| formula | system | method | remark | d(Si–O) [angstrom] | shortest Si-C bond distance [angstrom] | longest Si–C bond length [angstrom] | substrate–adsorbate bond distance d(Si–O) [angstrom] |
|---|---|---|---|---|---|---|---|
| (101) surface of α-cristobalite SiO2 bearing 2.4 trimethylsiloxy and 2.4 OH groups per square nanometer | surface Si atom (bonded to O and 2 C, and to O of the adsorbate; 1.3 Å below the adsorbate-free surface's top heavy atom) beside reacted HCOOH (turned into C2H5O2 (with CH3 from the slab, on Si)), adsorbed at a surface density of 0.61 × 10¹⁴ per cm² | r²SCAN+rVV10 | one of several forms of this termination; other products may be lower | 1.63 | 1.85 | 1.86 | 1.66 |